First-principles data

ωB97X-D3(BJ) run on gaseous Ti(OMe)4(NHMe2), name: (dimethylamine)tetramethoxotitanium finished: max. bond angle O-Ti-O = 121 °